First-principles data

With PBEsol, we obtain for zinc blende ZnS with Cd on 41.7% of the cation sites (stress-free, one quasi-random Zn28Cd20S48 cell) (remark: not checked against measurements) an energy relative to the wurtzite phase of -6.6 meV per formula unit.
Calculations on the reactant complex of the gas-phase protolysis Ru(Me-amd)2(CO)2 + HCOOH → Ru(Me-amd)(HCOO)(CO)2 + HMe-amd (singlet; HMe-amd: N,N'-dimethylacetamidine, Me-amd: N,N'-dimethylacetamidinate) with PBE0-D3(BJ)//ωB97X-D3(BJ) (remark: not checked against measurements) yield an enthalpy minus the summed enthalpies of the isolated reactants, all at 298 K of -49.0 kJ/mol.
Calculations on the As-Sn pair (As<sub>Si</sub>–Sn<sub>Si</sub>) in alpha-quartz silicon(IV) oxide [P3<sub>2</sub>21] (charge 0, spin 1/2, about C1 symmetry, nucleus: O with 1 Si at 1.62 Å and 1 As at 1.79 Å, 1.79 Å from the atom with the most spin) with PBEsol on HSE06 geometries (remark: this charge is never the stable one) yield a Fermi contact hyperfine coupling a<sub>iso</sub> of ¹⁷O of -136 MHz, a ¹⁷O dipolar hyperfine coupling T (A∥ = a<sub>iso</sub> + 2T) of -30.9 MHz, a C<sub>Q</sub>(¹⁷O) of -6.11 MHz and a ∫(ρ↑ − ρ↓) dV over the atom's Voronoi cell of 0.190 electrons.
Calculations on an O atom (bonded to 1 Ga and 3 Zn; 2.95 Å from the defect) at interstitial H (charge +1; as a hydroxyl; nearest metals Zn at 2.3 Å, Zn at 2.3 Å, Zn at 2.5 Å, Zn at 2.6 Å and Zn at 2.6 Å) in amorphous Ga-Zn oxide (Ga:Zn = 1:5) with r2SCAN (remark: such values missed their lab check; a learned potential made the glass) yield a NQCC C_Q for ¹⁷O of 3.97 MHz and a quadrupolar asymmetry parameter η<sub>Q</sub> of 0.79.
Calculations on IrCp(CO) adsorbed on Ir(100) with rev-vdW-DF2 (remark: an adsorbate's ring lies on the surface, and has nearly left its metal) yield a nearest-neighbour distance from adsorbate Ir to surface Ir of 2.52 angstrom, a smallest bond length between C of the adsorbate and Ir of the surface of 2.13 angstrom, a longest intra-adsorbate C-C bond length of 1.51 angstrom, a length of the longest Ir-C bond within the adsorbed species of 2.08 angstrom and a C-O bond length of the adsorbed species of 1.16 angstrom.
Calculations on Ta diffusion along the Σ3 (111)[1-10] symmetric tilt grain boundary in bcc Mo with PBEsol (remark: the same calculation in r2SCAN missed its lab check) yield a substitutional tantalum energy relative to the most stable tantalum state there of 0.00 eV, a relative stability of the Ta_Mo–V_Mo pair (energy above the most stable Ta state there) of 0.88 eV and an energy of interstitial or interstitialcy Ta above the most favourable Ta configuration there of 0.97 eV.
With HSE06 on r2SCAN+rVV10 geometries, we obtain for monoclinic (P21/c) HfO2 with Ba on 6.25% of the cation sites and Mo on 6.25% of the cation sites (stress-free, one quasi-random Hf28Ba2Mo2O64 cell) (remark: not checked against measurements) an energy referenced to the polar Pca21 structure of -54.5 meV per formula unit.
With RPBE//rev-vdW-DF2, we obtain for CH3CHI adsorbed on Ru(0001) precovered with 11.8 F per nm² (1.02 nm² cell) (remark: the same calculation in rev-vdW-DF2 missed its lab check on clean surfaces) a formation energy relative to CH<sub>4</sub>(g), HI(g) and H<sub>2</sub>(g) of 3.40 eV and a coverage-induced change in adsorption energy from the clean surface (positive if weaker) of 0.07 eV.
With LAK ΔSCF on r2SCAN geometries, we obtain for an O atom (neighbours Ga at 1.85 Å (which has 4 O), Ga at 2.00 Å (4 O), In at 2.21 Å (6 O), In at 2.32 Å (5 O); 3.21 Å from the defect) at interstitial H (charge -1; as H on metal; nearest metals In at 1.8 Å, In at 1.9 Å, Ga at 2.9 Å, Ga at 3.0 Å and Ga at 3.1 Å) in amorphous In-Ga-Zn-O (In:Ga:Zn = 3:2:1) (remark: not checked against measurements; a learned potential made the glass; usually not the lowest form at this charge; includes a lasting rearrangement of the glass; without the cell's charged background, about 0.2 eV higher per unit of positive charge) an O 1s core-level binding energy shift relative to the O average in the defect-free film of 0.43 eV.
With optB88-vdW//rev-vdW-DF2, we obtain for the reaction 178/5 CuAl(s) + Cu(hfac)2(g) → 61/15 Cu9Al4(s) + 4/3 Al2O3(s) + 19/6 Al4C3(s) + 4 AlF3(s) + 1/2 CH4(g) (hfac: hexafluoroacetylacetonate) (remark: this method missed its lab check, putting depositions too far uphill) a reaction energy (electronic) of -52.23 eV, a Δ<sub>r</sub>G at 200 °C, p<sub>i</sub> = 1 bar for every gas of -50.59 eV, a Δ<sub>r</sub>G at 300 °C, p<sub>i</sub> = 1 bar for every gas of -50.17 eV and a Δ<sub>r</sub>G at 400 °C, p<sub>i</sub> = 1 bar for every gas of -49.80 eV.
With RPBE-D3//r2SCAN+rVV10, we obtain for BCl<sub>3</sub>/InP(100)-(2×2), P dimers with one H apiece (coverage 0.72 × 10¹⁴ cm⁻², molecular state) (remark: not checked against measurements) an adsorption energy, defined as E(adsorbate/surface) − E(surface) − E(free adsorbate) of -1.04 eV.
Calculations on an N atom (bonded to 4 Ga at 1.90 to 2.00 Å; 2.5 Å from the defect's centre; 1.6 Å into the GaN from the interface at the Ga face (0001) of GaN) at interstitial H (charge -1; 0.1 Å into the amorphous Al2O3 from the interface at the Ga face (0001) of GaN) in a stack of Al<sub>2</sub>O<sub>3</sub>-on-GaN heterostructure with (0001) substrate orientation with r2SCAN ΔSCF on HSE06 geometries (remark: atoms' shifts narrowly missed their lab check; one small model of the interface; the glass has partly ordered) yield an E<sub>B</sub>(N 1s) − ⟨E<sub>B</sub>⟩(N 1s inside defect-free GaN) of -0.92 eV.
Calculations on a surface In atom (bonded to 5 O, and to Cl of the adsorbate; 0.8 Å below the adsorbate-free surface's top heavy atom) beside reacted HfCl4 (split into Cl3Hf (on In and O) and Cl (on In)) on bare bixbyite In2O3(111) (coverage 0.56 per nm²) with r2SCAN ΔSCF on r2SCAN+rVV10 geometries (remark: its lab check passed, but had no case like this; its calibration, in a metal, may not carry over; other products may be lower) yield an E<sub>B</sub>(In 3d5/2) (adsorbate-free surface E<sub>vac</sub> = 0, calibrated to one experimental line) of 449.29 eV.
Calculations on a Ni substitutional on Ti (Ni<sub>Ti</sub>) in tetragonal perovskite barium metatitanate with r2SCAN with HSE06 band edges (remark: the perfect host is probably unstable at 0 K; less sure for a partly filled d or f shell; a lower state may be missing; the host's gap is unsure; this method missed its lab check) yield a (0/2+) defect level above the top of the valence band of 0.41 eV and a (0/2+) defect level below the bottom of the conduction band of 2.90 eV.
Calculations on rutile TiO<sub>2</sub> with 1 Ti replaced by Sc and 1 by P in a supercell of 16 formula units (lowest arrangement found, stress-free, space group Fmmm, the ideal rutile cell's axes a ≤ b, single domain at 0 K and fixed strain) with LDA (remark: the same calculation in r2SCAN+rVV10 missed its lab check; functionals disagree on whether it's polar; undoped rutile TiO2 comes out much too soft) yield a relative permittivity ε<sub>r</sub> in the c direction from the D–E chord between ±1 MV/cm of 213, an induced polarization along c at 1 MV/cm of 18.79 μC cm⁻² and an ESD at 1 MV/cm along c of 7.78 J/cm³.
With r2SCAN with HSE06 band edges, we obtain for Si on Pb's site in PbZrO3 [Pbam] (on the 4g site with 4 O neighbours at a mean 2.50 Å, with the pure elements as reservoirs) (remark: a lower state may be missing; not checked against measurements) a defect formation energy at mid-gap of -2.16 eV and a favoured charge state with the Fermi energy at the middle of the band gap of 2 e.
With RPBE//rev-vdW-DF2, we obtain for the reaction Al(Me-amd)(CH3)* → Al(CH3)* + Me-amd* on Al/Cu-terminated η2-CuAl(001) (axes b < c < a) (Me-amd: N,N'-dimethylacetamidinate) (remark: the saddle has no imaginary mode on a rigid slab) an energy barrier for the surface reaction from the adsorbed initial state of 0.78 eV.
Calculations on V_O near the SiO<sub>2</sub>/polar-face 4H-SiC interface (model 3) (0.8 Å into a-SiO<sub>2</sub> from interface 1 (a-SiO<sub>2</sub> on Si-face (0001) 4H-SiC), 2 Si neighbors) with r2SCAN (remark: one site in one model; one charge is only metastable; the same calculation in HSE06 missed its lab check) yield a thermodynamic transition level ε(+2/0) relative to the 4H-SiC valence band maximum of -0.62 eV and a thermodynamic transition level ε(+1/0) relative to the 4H-SiC valence band maximum of -1.39 eV.
With HSE06 on r2SCAN geometries, we obtain for an H atom (neighbours Ga at 1.70 Å (which has 4 O), Ga at 1.75 Å (4 O); nearest O at 2.42 and 2.43 Å) at interstitial H (charge -1; as H on metal; nearest metals Ga at 1.7 Å, Ga at 1.8 Å, Ga at 2.7 Å, Ga at 2.9 Å and Zn at 3.2 Å) in amorphous In-Ga-Zn-O (In:Ga:Zn = 1:4:1) (remark: such values missed their lab check, which had only other elements; a learned potential made the glass; usually not the lowest form at this charge) a quadrupolar coupling C_Q(²H) of 0.088 MHz and a quadrupolar asymmetry parameter η<sub>Q</sub> of 0.10.
With PBEsol, we obtain for the band of the rock of CH3 bonded to Si (the 3rd highest in wavenumber of 3 such; one mode per cell) at the reacting site before the step SiMe3* → SiMe2* + Me* (earlier: SiMe3(NMe2) dissociates at its bond to NMe2) on Al(111) with no preadsorbed species (in-plane cell area of 1.1 nm²) (remark: such values missed their lab check in r2SCAN+rVV10) a vibrational frequency in the harmonic approximation of 640 1/cm.
Calculations on vacancy-trapped carbon in Hf (hafnium metal) [P6<sub>3</sub>/mmc] (C neighboring 6 Hf, incl. vacancy formation, μ_C from CH<sub>4</sub> with H<sub>2</sub> as product) with RPBE on rescaled r2SCAN geometries (remark: not checked against measurements; a site further from the vacancy may bind it more) yield a solution energy without ZPE correction of 1.87 eV and an energy of dissolution (r2SCAN ZPVE included) of 1.33 eV.
Calculations on gaseous AsMe2(NiPr2) (name: (diisopropylamino)dimethylarsine) with binary-encounter-Bethe (BEB) theory on Hartree-Fock orbitals with an ωB97M-V threshold (remark: this method missed its lab check) yield a maximum total ionisation cross section by electron impact of 28.0 Å².
Calculations on a vanadium substitutional on Ga in β-gallium sesquioxide (charge +1, spin 1/2, on the Ga site with 6 O at a mean 2.00 Å, about Cs symmetry, nucleus: Ga with 4 O at 1.82 to 1.89 Å, 3.34 Å from the atom with the most spin, mean of 2 alike) with HSE06 (remark: the sign means little, as η is near 1) yield a ⁶⁹Ga quadrupole coupling constant of 24.3 MHz and an electric field gradient asymmetry parameter of 0.91.
Calculations on the reaction Al-O + H2 → Al-H + H-O of one molecule with one Al-O bond in Al<sub>2</sub>SiO<sub>5</sub> in non-crystalline form (attack at the Al of one AlO4 unit, 1.76 Å bond taken as typical, leaving O shared by 3 Al at 114° and 128° to this bond) with PBE0-D3(BJ) on r2SCAN+rVV10 geometries (remark: a learned potential made the glass; the attacked bond doesn't fully break; a higher saddle may lie on the way) yield a theoretical gamma-point energy gap of the simulation cell at the TS geometry of 6.13 eV.